DFT results

Ba4Zr3O10 (I4/mmm) by r²SCAN+rVV10 => formation energy -3.58 eV per atom